{"formula": "Ti2NbPtN", "sg": "P4/mmm", "xc": "r2SCAN meta-GGA", "reflectance (450 nm) [%]": 50, "reflectance (550 nm) [%]": 55, "reflectance (633 nm) [%]": 56, "reflectance (650 nm) [%]": 56}
{"formula": "TiZn16", "sg": "Cmcm", "xc": "r2SCAN meta-GGA", "reflectance (450 nm) [%]": 72, "reflectance (550 nm) [%]": 69, "reflectance (633 nm) [%]": 68, "reflectance (650 nm) [%]": 68}
{"formula": "SrAgSn2", "sg": "Cmcm", "xc": "r2SCAN meta-GGA", "reflectance (450 nm) [%]": 46, "reflectance (550 nm) [%]": 45, "reflectance (633 nm) [%]": 47, "reflectance (650 nm) [%]": 47}
{"formula": "Sc3ZnO", "sg": "Cmcm", "xc": "r2SCAN meta-GGA", "reflectance (450 nm) [%]": 38, "reflectance (550 nm) [%]": 48, "reflectance (633 nm) [%]": 49, "reflectance (650 nm) [%]": 49}